First-principles data

## Ga26WAs27 in F-43m, No. 216
r2SCAN results
remark: the magnetic order is undecided
net magnetic moment: 0.02 μB per atom

## Mg3ZnSe4 in Pmn21, (110) surface
r2SCAN results
surface energy: 0.46 J/m²

## InPt7Si2 in I4/mmm, No. 139, (001) surface plane
BEEF-vdW, on RPBE's structures results
adsorption energy of CO by BEEF-vdW: -1.31 eV

## Y2AlH2 in Cmcm, (041) surface
r2SCAN results
work function: 3.97 eV

## rhombohedral AgSbTe2, (11-23) surface plane
r2SCAN+rVV10 results
remark: perhaps lowered by a distortion
surface energy: 0.46 J/m²

## HfAg2Ba2Se5 in C2/m, No. 12
HSE06 results
volume: 27.0 Å³ per atom

## pyrochlore In2Ge2O7
HSE06 results
calculated band gap: 3.16 eV
lab value: In2Ge2O7 (C2/m): band gap 4.43 eV

## Al2Pd5U in I4/mmm, No. 139, (114) surface plane
r2SCAN results
surface energy: 1.47 J/m²

## Th2AsTe2 in P-3m1, No. 164
r2SCAN+rVV10 results
formation energy: -1.41 eV per atom

## SnLa4Te3 in I4/mmm, No. 139
r2SCAN+rVV10 results
volume: 34.2 Å³ per atom

## ZrMgO3 in R32, No. 155
HSE06 results
calculated least direct gap: 5.93 eV

## Zr2SrBaO6 in P4/mmm, No. 123
HSE06 with spin-orbit coupling where it matters, at 300 K results
density-of-states mass of the electrons in HSE06: 0.98 mₑ

## GaRhHf in P-62m, No. 189, (11-21) surface plane
the study of adsorption in HSE06 (starting from r2SCAN's structures) results
remark: on one of two sides that nearly tie
adsorption energy of O by HSE06: -1.872 eV

## Al7BiGd8O24 in P-1, No. 2
r2SCAN results
bulk modulus: 191 GPa

## BaPd2Se4 in P21/m, (10-2) surface
r2SCAN results
surface energy: 0.53 J/m²

## GaCo4Mn3 in I4/mmm, No. 139, (100) surface plane
RPBE results
remark: on (100), next to Co and Mn
barrier to splitting gaseous N2 in RPBE: 0.44 eV
barrier to splitting adsorbed N2 in RPBE: 1.10 eV
transition-state energy for splitting N2 in RPBE: 0.408 eV
energy of N2's fragments side by side in RPBE: -2.08 eV

## Zn2Si2As3P in C2, No. 5
r2SCAN results
net magnetic moment: 0.00 μB per atom

## CaTe3 in P-421m, No. 113, (210) surface plane
r2SCAN results
surface energy: 0.18 J/m²

## LiMn3O13P3 in P21/m, No. 11
r2SCAN+U results
density: 3.40 g/cm³
energy above competing phases: 32 meV/atom

## Ta3Dy2Ge4 in P21/c, No. 14, (100) surface plane
r2SCAN results
surface energy: 1.50 J/m²

## Sn4ZnRu5 in P4/mmm, No. 123
r2SCAN results
volume: 15.8 Å³ per atom

## Al4U in Imma, No. 74
r2SCAN results
density: 6.04 g/cm³
energy above competing phases: -2 meV/atom
cohesive energy: 4.20 eV/atom
states at Fermi level: 0.33 per eV per atom
lab value: density 6.2 g/cm³ (theoretical density)

## Sn5Rh3Y2 in Cmc21, No. 36
r2SCAN results
shear modulus: 45 GPa
Young's modulus: 119 GPa

## ordered Mg0.75Zn0.25O in R-3m, No. 166
r2SCAN results
density: 4.49 g/cm³
energy above competing phases: 25 meV/atom
cohesive energy: 4.86 eV/atom

## SnZrO3 in R-3, No. 148
r2SCAN results
density: 4.70 g/cm³
energy above competing phases: 136 meV/atom
cohesive energy: 6.16 eV/atom

## Bi3Sr5N in I4/mcm, No. 140
r2SCAN+rVV10 results
formation energy: -1.04 eV per atom

## ThIr3 in Pm-3m
r2SCAN results
formation energy: -0.61 eV per atom

## Sn2Co in C2/m, No. 12
r2SCAN results
net magnetic moment: 0.22 μB per atom

## Sr2NiRh3 in R-3m
r2SCAN results
shear modulus: 38 GPa
Young's modulus: 102 GPa

## BaCuScTe3 in Cmcm, (130) surface
r2SCAN results
surface energy: 0.35 J/m²

## foordite Nb2SnO6
r2SCAN results
net magnetic moment: 0.00 μB per atom

## Ru3ThB2 in P6/mmm, No. 191, (11-22) surface plane
r2SCAN results
work function: 3.73 eV